Li$_{2}$Eu$_{2}$BiSb in P2$_{1}$/m, no. 11 was studied in DFT-r2SCAN, where its K$_{0}$ equals 35 GPa.
Sr$_{2}$MnFeO$_{5}$ in Ima2, no. 46 was studied in r2SCAN+U, where its net spin moment equals 0.00 μB per atom.
PtHf2O6 in Pnnm was studied in DFT-r2SCAN, where its mass density equals 8.39 g cm⁻³, its formation energy ΔE$_{cp}$ relative to the most competing phases equals 164 meV atom⁻¹ and its crystal binding energy relative to isolated atoms equals 6.52 eV atom⁻¹.
Na$_{2}$HgF$_{4}$ in Pbam, no. 55 was studied in DFT-HSE06, where its computed band gap equals 4.06 eV.